According to vdW-DF2, a neutral vacancy on the Al sublattice (V<sub>Al</sub>) (next to 1 P and 3 Sb) in rhombohedral ordered In<sub>0.25</sub>Al<sub>0.75</sub>P<sub>0.75</sub>Sb<sub>0.25</sub> (#160) (32-atom supercell, elemental reference states) (remark: doubtful: it includes the strain energy of another functional's geometry) has a formation energy of 1.5 eV.